Simulation summary

Compound & Space group & Case & Functional & Computed band gap [eV] & experiment \\
\hline
Ba4ZrSn3P4Cl4 & - & free-standing 2D crystal & DFT (PBEsol) & 0.0 & - \\
tetragonal HgTeWO6 & P-421m, tetragonal & (100) facet, film 8.0 angstroms in thickness & HSE06@PBE & 3.7 & - \\
Sc3InN4 & I4/mmm & (100) surface, 11.3 Å film & DFT (r2SCAN) & 1.6 & - \\
monoclinic Al3NP2 & Pm, monoclinic & - & PBE0 & 2.0 & - \\
InAs & - & (110) film, about 9 Å thick, with N for the outermost As & DFT (PBEsol) & 0.2 & - \\
rock-salt ZnO & Fm-3m & (110) surface, 12.1 Å film & hybrid DFT (HSE06) & 1.6 & bulk ZnO (phase not stated): band gap = 3.4 eV (Zn-excess phosphor) \\
monoclinic GST & Cm, monoclinic & (010) facet, film 12.0 angstroms in thickness & DFT (LDA) & 0.5 & bulk Ge2Sb2Te5 (hexagonal, P-3m1): optical gap = 0.5 eV \\
rhombohedral Bi2SSeTe & R3m, rhombohedral & - & HSE06@PBE & 0.3 & - \\
Ge5Si2C & P3m1 & (11-20) surface, 7.5 Å film & DFT (PBEsol) & 0.4 & - \\
monoclinic ordered Mg0.25Zn0.75Sn0.5Si0.5N2 & C2, monoclinic & - & HSE06@PBE & 2.7 & - \\
Ag2ClI & P4mm & - & GFN1-xTB (tight binding) & 2.2 & - \\
tetragonal ordered Mg0.5Cd0.5Se & I-42d, tetragonal & (110) facet, film 8.5 angstroms in thickness & PBE0@PBE & 3.6 & - \\